Computed values

Task: estimate the LDA result for Sn replacing Al (site 2 of 5) in trigonal NbTiAl10 (space group P312) (site fraction 1/30) (remark: doubtful: it includes the strain energy of another functional's geometry).
Answer: substitution energy 0.44 eV

Task: estimate the GGA-PBEsol result for Te replacing As in cubic gallium arsenide (site fraction 1/16) (remark: doubtful).
Answer: substitution energy 0.88 eV

Q: What does SCAN give for As replacing Se (site 1 of 2) in trigonal SnSSe (space group P3m1) (site fraction 1/8) (remark: doubtful: it includes the strain energy of another functional's geometry)?
A: The substitution energy is 1.64 eV.

Task: estimate the LDA result for P substituting for Si in zinc-blende SiGe (space group F-43m) (1 in 16).
Answer: substitution energy 0.45 eV

Q: What does PET-OMAD-S (machine-learned potential) give for Al replacing Hg in rhombohedral ordered Mg0.5Hg0.5S (space group R3m) (+1.5% biaxial strain in the (0001) plane (cubic {111}), 1 in 7 substituted)?
A: The substitution energy is -1.75 eV.

Task: estimate the PBE+D3(BJ) result for Bi replacing Hf in trigonal HfTaTe4 (space group P-3m1) (site fraction 1/4).
Answer: substitution energy 3.27 eV

Task: estimate the GGA-PBE result for Bi replacing Si in fluorite-type cobalt disilicide (space group Fm-3m) (site fraction 1/16).
Answer: substitution energy 3.19 eV

Task: estimate the PET-OMat-S (machine-learned potential) result for As replacing Se (next to 3 Mo) in trigonal ordered W0.5Mo0.5SeTe (space group P3m1) (site fraction 1/8) (remark: doubtful: it includes the strain energy of another functional's geometry).
Answer: substitution energy 1.17 eV

Task: estimate the r²SCAN result for Te substituting for Se in kieserite-type MgH2SeO5 (space group C2/c) (1 in 4) (remark: doubtful: it includes the strain energy of another functional's geometry).
Answer: substitution energy -0.18 eV

Task: estimate the PBE+D3(BJ) result for B replacing Ge (site 1 of 3) in monoclinic ordered Ge1.5Si1.5N4 (space group Cc) (site fraction 1/6) (remark: doubtful: it includes the strain energy of another functional's geometry).
Answer: substitution energy 0.21 eV

Q: What does r²SCAN give for Si substituting for Al (next to 3 Ni) in NiCuAl4 (space group P3m1) (1 in 16)?
A: The substitution energy is 0.34 eV.

Task: estimate the r²SCAN result for Ge replacing Sb in pyrite-type gold diantimonide (site fraction 1/16) (remark: doubtful: it includes the strain energy of another functional's geometry).
Answer: substitution energy 0.35 eV

Task: estimate the PET-OMAD-S (machine-learned potential) result for Cl replacing S in tetragonal ordered ZnS0.5Se0.5 (space group P-4m2) (site fraction 1/8).
Answer: substitution energy 0.64 eV

Q: What does r²SCAN give for Mn replacing Li in cubic LiMg3Ag4 (space group Im-3m) (site fraction 1/4) (remark: doubtful: it includes the strain energy of another functional's geometry)?
A: The substitution energy is 0.47 eV.

Task: estimate the PET-OMat-S (machine-learned potential) result for Pb replacing Tl in tetragonal CsTlClBr (space group P4mm) (site fraction 1/8).
Answer: substitution energy 0.99 eV

Q: What does MACE-MPA-0 (machine-learned potential) give for Fe replacing Co (next to 4 Co) in cubic Co23B6 (space group Fm-3m) (site fraction 1/23)?
A: The substitution energy is -0.38 eV.